DFT results

1. Li$_2$CrO$_4$ [Fd$\bar{3}$m, cubic]: DFT (r2SCAN) average energy of the polar LO modes 72 meV